formula & system & functional & remark & result \\
\hline
aqueous cleavage of the B-O bond of B(OH)2-OPO(OH)2 (a cluster model of borophosphosilicate glass) by OH⁻ & associative pathway, 3 additional explicit waters, etchant concentration 1 mol/L & PBE0-D3(BJ)/SMD//B3LYP-D4 & this method missed its lab check; the change with temperature is unreliable & log10 of the Eyring rate per bond in s⁻¹ (80 °C, 1 mol/L of etchant) 7.9 \\
aqueous-phase F⁻ attack that cleaves the Si–N bond of the SiN_x model cluster Si(OH)$_{2}$F-NHSiH$_{3}$ & associative pathway, 3 additional explicit waters, etchant concentration 1 mol/L & LC-ωPBE-D3(BJ)/SMD//B3LYP-D4 & this method missed its lab check; the change with temperature is unreliable; ωB97M-V's Si-N barriers are far below those from measured etch rates & log10 of the Eyring rate per bond in s⁻¹ (80 °C, 1 mol/L of etchant) 1.9 \\
rupture of the Si–F bond on acid (H$_{3}$O⁺) hydrolysis of Si(OH)F$_{2}$-F in water & associative pathway, 3 additional explicit waters, etchant concentration 1 mol/L & DLPNO-CCSD(T)/CBS//B3LYP-D4 plus ωB97M-V/SMD solvation & this method missed its lab check; the change with temperature is unreliable; probably too high, as the hydronium must stay beside the bond & log10 of the Eyring rate per bond in s⁻¹ (80 °C, 1 mol/L of etchant) -2.3; log10 of the Eyring rate per bond in s⁻¹ (160 °C, 1 mol/L of etchant) -1.4 \\
Al-N bond breaking by HCl(aq) in AlN modeled as an Al(OH)$_{2}$(H$_{2}$O)-NHAl(OH)$_{2}$(H$_{2}$O) cluster & 3 additional explicit water molecules, 1 M preassociated etchant, incoming ligand binds to the metal first & LC-ωPBE-D3(BJ)/SMD//B3LYP-D4 & this method missed its lab check; the change with temperature is unreliable; the metal has fewer neighbors than in many solids, so may react far more easily than its film; the metal may hold too few waters; ωB97M-V's barriers on metals are below measured ones; forms with a further bridge, which can be much lower, were left out & log10 of the Eyring rate per bond in s⁻¹ (80 °C, 1 mol/L of preassociated etchant) 4.8 \\
Si-Si bond cleavage in Si(SiH$_{3}$)F$_{2}$-SiH$_{3}$ (a cluster model of silicon) by HF in aqueous solution & 1 further explicit water, etchant at 1 mol/L, direct path with no adduct & r²SCAN-D4/SMD//B3LYP-D4 & this method missed its lab check; the change with temperature is unreliable & log10 of the Eyring rate per bond in s⁻¹ (80 °C, 1 mol/L of etchant) -4.0 \\
combined attack by HF(aq) and H$_{3}$O⁺(aq) on the SiON model cluster Si(NHSiH$_{3}$)$_{2}$(OH)-OSiH$_{3}$ with rupture of the Si–O bond & microsolvated by 3 additional H2O, c(preassociated etchant) = 1 mol/L, associative path & LC-ωPBE-D3(BJ)/SMD//B3LYP-D4 & this method missed its lab check; the change with temperature is unreliable & log10 of the Eyring rate per bond in s⁻¹ (80 °C, 1 mol/L of preassociated etchant) 5.8 \\
aqueous-phase H$_{3}$O⁺-promoted hydrolysis of the P–O linkage in PH(O)(OCH$_{2}$CH$_{3}$)-OCH$_{2}$CH$_{3}$ & associative pathway, 3 additional explicit waters, etchant concentration 1 mol/L & LC-ωPBE-D3(BJ)/SMD//B3LYP-D4 & this method missed its lab check; the change with temperature is unreliable; a lower path may exist; probably too high, as the hydronium must stay beside the bond & log10 of the Eyring rate per bond in s⁻¹ (80 °C, 1 mol/L of etchant) -7.2; log10 of the Eyring rate per bond in s⁻¹ (160 °C, 1 mol/L of etchant) -5.1 \\
aqueous cleavage of the Si-N bond of SiH-NH at a corner of the cage Si4(NH)6, whose other corners bear H (a cluster model of silicon nitride) by acid hydrolysis with H3O⁺ & associative pathway, 3 additional explicit waters, etchant concentration 1 mol/L & r²SCAN-D4/SMD//B3LYP-D4 & this method missed its lab check; the change with temperature is unreliable; rough, as its top isn't a saddle; ωB97M-V's Si-N barriers are far below those from measured etch rates & log10 of the Eyring rate per bond in s⁻¹ (80 °C, 1 mol/L of etchant) 11.3; log10 of the Eyring rate per bond in s⁻¹ (160 °C, 1 mol/L of etchant) 10.3 \\
the aqueous cleavage of the Ge-Si bond of Ge(SiH3)(OH)2-SiH3 (a cluster model of SiGe) by HF with HCl & 3 further explicit waters, etchant at 1 mol/L, its parts already together, associative path & PBE0-D3(BJ)/SMD//B3LYP-D4 & this method missed its lab check; the change with temperature is unreliable; ωB97M-V's barriers for Ge and SiGe are far above those from measured etch rates & log10 of the Eyring rate per bond in s⁻¹ (80 °C, 1 mol/L of preassociated etchant) -10.8 \\
aqueous-phase reaction of H$_{2}$O$_{2}$ with the titanium silicate model cluster Ti(OH)$_{3}$–OSi(OH)$_{3}$ that breaks the Ti–O bond but preserves the O–O bond & 3 extra explicit H2O, [etchant] = 1 M, incoming ligand coordinates to the metal first & r²SCAN-D4/SMD//B3LYP-D4 & this method missed its lab check; the change with temperature is unreliable; a lower path may exist; the metal has fewer neighbors than in many solids, so may react far more easily than its film; the metal may hold too few waters; ωB97M-V's barriers on metals are below measured ones; forms with a further bridge, which can be much lower, were left out & log10 of the Eyring rate per bond in s⁻¹ (80 °C, 1 mol/L of etchant) 6.0 \\
the aqueous oxidation of the Si-Si bond of SiH3-SiH3 (a cluster model of silicon) by peracetic acid with HF & 3 further explicit waters, etchant at 1 mol/L, its parts already together, one-step oxidation & ωB97M-V/C-PCM//B3LYP-D4 & this method missed its lab check; the change with temperature is unreliable & log10 of the Eyring rate per bond in s⁻¹ (80 °C, 1 mol/L of preassociated etchant) -7.4 \\
Si–O bond scission in Si(OSiH$_{3}$)$_{2}$(CH$_{3}$)–OSiH$_{3}$ (low-k SiCOH cluster model) by H$_{3}$PO$_{4}$ together with H$_{3}$O⁺ in water & explicit solvation by 3 extra waters, 1 molar etchant in preassociated form, direct channel, not via an adduct & r²SCAN-D4/SMD//B3LYP-D4 & this method missed its lab check; the change with temperature is unreliable & log10 of the Eyring rate per bond in s⁻¹ (80 °C, 1 mol/L of preassociated etchant) 0.7; log10 of the Eyring rate per bond in s⁻¹ (160 °C, 1 mol/L of preassociated etchant) 1.2 \\
aqueous cleavage of the Hf-O bond of Hf(OH)3-OAl(OH)2(H2O) (a cluster model of doped or mixed HfO2) by F⁻ & 3 extra explicit H2O, [etchant] = 1 M, incoming ligand coordinates to the metal first & LC-ωPBE-D3(BJ)/SMD//B3LYP-D4 & this method missed its lab check; the change with temperature is unreliable; the metal has fewer neighbors than in many solids, so may react far more easily than its film; the metal may hold too few waters; ωB97M-V's barriers on metals are below measured ones; forms with a further bridge, which can be much lower, were left out & log10 of the Eyring rate per bond in s⁻¹ (80 °C, 1 mol/L of etchant) 4.3 \\
aqueous In(OH)$_{2}$(H$_{2}$O)-SbH$_{2}$ + OH⁻ reaction (In–Sb cleavage, InSb cluster model) & 3 additional explicit water molecules, 1 M etchant, hydrolysis & LC-ωPBE-D3(BJ)/SMD//B3LYP-D4 & this method missed its lab check; the change with temperature is unreliable; the metal has fewer neighbors than in many solids, so may react far more easily than its film; the metal may hold too few waters; ωB97M-V's barriers on metals are below measured ones & log10 of the Eyring rate per bond in s⁻¹ (80 °C, 1 mol/L of etchant) -4.9 \\
the aqueous cleavage of the Ge-Si bond of GeH(SiH3)F-SiH3 (a cluster model of SiGe) by F⁻ & 3 further explicit waters, etchant at 1 mol/L, associative path & PBE0-D3(BJ)/SMD//B3LYP-D4 & this method missed its lab check; the change with temperature is unreliable; ωB97M-V's barriers for Ge and SiGe are far above those from measured etch rates & log10 of the Eyring rate per bond in s⁻¹ (80 °C, 1 mol/L of etchant) -10.6 \\
Si-N bond breaking by acid hydrolysis (H$_{3}$O⁺ in water, Si3N4 cluster model Si(NHSiH$_{3}$)(OH)$_{2}$-NHSiH$_{3}$) & associative pathway, 3 additional explicit waters, etchant concentration 1 mol/L & LC-ωPBE-D3(BJ)/SMD//B3LYP-D4 & this method missed its lab check; the change with temperature is unreliable; ωB97M-V's Si-N barriers are far below those from measured etch rates & log10 of the Eyring rate per bond in s⁻¹ (80 °C, 1 mol/L of etchant) 4.3; log10 of the Eyring rate per bond in s⁻¹ (160 °C, 1 mol/L of etchant) 3.6 \\
aqueous Si(OSiH$_{3}$)F$_{2}$-OSiH$_{3}$ + H$_{2}$F$_{3}$⁻ reaction (Si–O cleavage, SiO$_{2}$ cluster model) & associative pathway, 3 additional explicit waters, etchant concentration 1 mol/L & r²SCAN-D4/SMD//B3LYP-D4 & this method missed its lab check; the change with temperature is unreliable & log10 of the Eyring rate per bond in s⁻¹ (80 °C, 1 mol/L of etchant) 7.4 \\
In-O bond breaking by H$_{3}$PO$_{4}$(aq) in In$_{2}$O$_{3}$ modeled as an In(OH)$_{2}$(H$_{2}$O)-OIn(OH)$_{2}$(H$_{2}$O) cluster & 3 extra explicit H2O, [etchant] = 1 M, incoming ligand coordinates to the metal first & ωB97M-V/C-PCM//B3LYP-D4 & this method missed its lab check; the change with temperature is unreliable; the metal has fewer neighbors than in many solids, so may react far more easily than its film; the metal may hold too few waters; ωB97M-V's barriers on metals are below measured ones; forms with a further bridge, which can be much lower, were left out & log10 of the Eyring rate per bond in s⁻¹ (80 °C, 1 mol/L of etchant) 5.9; log10 of the Eyring rate per bond in s⁻¹ (160 °C, 1 mol/L of etchant) 7.2 \\
H$_{3}$PO$_{4}$-induced splitting of the Si–N bond in a water-solvated silicon nitride cluster (Si(OH)$_{3}$-NH$_{2}$) & associative pathway, 4 additional explicit waters, etchant concentration 1 mol/L & ωB97M-V/C-PCM//B3LYP-D4 & this method missed its lab check; the change with temperature is unreliable; ωB97M-V's Si-N barriers are far below those from measured etch rates & log10 of the Eyring rate per bond in s⁻¹ (80 °C, 1 mol/L of etchant) 10.9; log10 of the Eyring rate per bond in s⁻¹ (160 °C, 1 mol/L of etchant) 9.3 \\
rupture by HF in an aqueous medium of the germanium-germanium bond in the Ge(GeH$_{3}$)(SiH$_{3}$)(OH)-GeH$_{3}$ cluster used to model SiGe & 3 additional explicit water molecules, 1 M etchant, direct pathway without adduct formation & ωB97M-V/C-PCM//B3LYP-D4 & this method missed its lab check; the change with temperature is unreliable; ωB97M-V's barriers for Ge and SiGe are far above those from measured etch rates & log10 of the Eyring rate per bond in s⁻¹ (80 °C, 1 mol/L of etchant) -9.4 \\
cleavage of the Si–C bond in SiF$_{3}$-CH$_{3}$, a molecular model of low-k organosilicate glass, by the OH⁻ ion in water & 1 further explicit water, etchant at 1 mol/L, associative path & ωB97M-V/C-PCM//B3LYP-D4 & this method missed its lab check; the change with temperature is unreliable; with so few waters the separated reactants lie too high, so the etchant seems too reactive & log10 of the Eyring rate per bond in s⁻¹ (80 °C, 1 mol/L of etchant) -9.1 \\
aqueous cleavage of the Si-Si bond of Si(OH)-Si under the dimer of a nine-atom cage cut from Si(100) and capped with H (a cluster model of silicon) by F⁻ & associative pathway, 3 additional explicit waters, etchant concentration 1 mol/L & LC-ωPBE-D3(BJ)/SMD//B3LYP-D4 & this method missed its lab check; the change with temperature is unreliable & log10 of the Eyring rate per bond in s⁻¹ (80 °C, 1 mol/L of etchant) 0.1 \\
aqueous-phase Si–Cl scission of SiCl$_{2}$(OH)-Cl by the HF$_{2}$⁻ ion & associative pathway, 3 additional explicit waters, etchant concentration 1 mol/L & PBE0-D3(BJ)/SMD//B3LYP-D4 & this method missed its lab check; the change with temperature is unreliable & log10 of the Eyring rate per bond in s⁻¹ (80 °C, 1 mol/L of etchant) 5.9 \\
splitting of the BF$_{2}$-OSi(OH)$_{3}$ cluster (borosilicate glass model) at its B-O linkage by F⁻ in aqueous medium & associative pathway, 3 additional explicit waters, etchant concentration 1 mol/L & PBE0-D3(BJ)/SMD//B3LYP-D4 & this method missed its lab check; the change with temperature is unreliable; a lower path may exist & log10 of the Eyring rate per bond in s⁻¹ (80 °C, 1 mol/L of etchant) -7.3 \\
aqueous Si(OSiH$_{3}$)$_{2}$(OCH$_{3}$)-OSiH$_{3}$ + HF$_{2}$⁻ reaction (Si–O cleavage, SiO$_{2}$ cluster model) & associative pathway, 3 additional explicit waters, etchant concentration 1 mol/L & PBE0-D3(BJ)/SMD//B3LYP-D4 & this method missed its lab check; the change with temperature is unreliable & log10 of the Eyring rate per bond in s⁻¹ (80 °C, 1 mol/L of etchant) 0.9 \\
aqueous-phase reaction in which H$_{2}$O$_{2}$ oxidizes the Si-H bond of a Si(GeH$_{3}$)(SiH$_{3}$)(OH)-H cluster used to model SiGe & 1 M etchant, +3 explicit H2O, multi-step oxidation & ωB97M-V/C-PCM//B3LYP-D4 & this method missed its lab check; the change with temperature is unreliable & log10 of the Eyring rate per bond in s⁻¹ (80 °C, 1 mol/L of etchant) -8.2 \\
cleavage of the Si–C bond in SiF$_{3}$-CH$_{3}$, a molecular model of low-k organosilicate glass, by the HF$_{2}$⁻ ion in water & associative pathway, 3 additional explicit waters, etchant concentration 1 mol/L & PBE0-D3(BJ)/SMD//B3LYP-D4 & this method missed its lab check; the change with temperature is unreliable & log10 of the Eyring rate per bond in s⁻¹ (80 °C, 1 mol/L of etchant) -6.0 \\
aqueous cleavage of the Si-O bond of Si(OH)3-OH by HF with HCl & microsolvated by 3 additional H2O, c(preassociated etchant) = 1 mol/L, associative path & ωB97M-V/C-PCM//B3LYP-D4 & this method missed its lab check; the change with temperature is unreliable & log10 of the Eyring rate per bond in s⁻¹ (80 °C, 1 mol/L of preassociated etchant) 2.3 \\
NH$_{3}$-aided aqueous reaction of water with the InP model cluster In(OH)$_{2}$(H$_{2}$O)-PH$_{2}$ that breaks the In–P bond & 3 additional explicit water molecules, 1 M etchant, hydrolysis & LC-ωPBE-D3(BJ)/SMD//B3LYP-D4 & this method missed its lab check; the change with temperature is unreliable; the metal has fewer neighbors than in many solids, so may react far more easily than its film; the metal may hold too few waters; ωB97M-V's barriers on metals are below measured ones & log10 of the Eyring rate per bond in s⁻¹ (80 °C, 1 mol/L of etchant) -1.4 \\
aqueous GeH$_{2}$(OH)-SGeH$_{3}$ + OH⁻ reaction (Ge–S cleavage, GeS$_{2}$ cluster model) & associative pathway, 3 additional explicit waters, etchant concentration 1 mol/L & r²SCAN-D4/SMD//B3LYP-D4 & this method missed its lab check; the change with temperature is unreliable & log10 of the Eyring rate per bond in s⁻¹ (80 °C, 1 mol/L of etchant) 4.9 \\
Si-O bond breaking by HCl(aq) in SiO$_{2}$ modeled as a Si(OH)$_{2}$F-OSiH$_{3}$ cluster & explicit solvation by 3 extra waters, 1 molar etchant in preassociated form, direct channel, not via an adduct & r²SCAN-D4/SMD//B3LYP-D4 & this method missed its lab check; the change with temperature is unreliable & log10 of the Eyring rate per bond in s⁻¹ (80 °C, 1 mol/L of preassociated etchant) -2.1 \\
the aqueous cleavage of the Sc-O bond of Sc(OH)2(H2O)-OSc(OH)2(H2O) (a cluster model of Sc2O3) by OH⁻ & 3 further explicit waters, etchant at 1 mol/L, hydrolysis & PBE0-D3(BJ)/SMD//B3LYP-D4 & this method missed its lab check; the change with temperature is unreliable; the metal has fewer neighbors than in many solids, so may react far more easily than its film; the metal may hold too few waters; ωB97M-V's barriers on metals are below measured ones; forms with a further bridge, which can be much lower, were left out & log10 of the Eyring rate per bond in s⁻¹ (80 °C, 1 mol/L of etchant) 5.6 \\